First-principles data

According to HSE06@PBE, a nanosheet of Ga3TeS2 has a calculated VBM–CBM gap of 2.39 eV.